DFT results

compound & system & theory & remark & initial-state ΔBE(O 1s) vs. the O mean in the defect-free film [eV] & initial-state O 1s core-level binding energy shift relative to the same atom in the defect-free structure [eV] \\
\hline
low-density amorphous InGaZnO4 (4.75 g/cm³) & O atom (bonded to 2 Ga and 1 Zn; 3.93 Å from the defect) at an O vacancy holding one H (charge -1; as H on metal; the missing O was bonded to 3 In; nearest metals In at 1.6 Å, In at 1.9 Å, In at 2.1 Å, Zn at 3.0 Å and Zn at 3.3 Å) & r2SCAN & not checked against measurements; a learned potential made the glass; it may ionize in a larger cell; metals trap two of the electrons, and in HSE06 such forms are almost never as stable as charge +1; without the cell's charged background, about 0.2 eV higher per unit of positive charge; with the core hole its sign may differ & -0.17 & -0.06 \\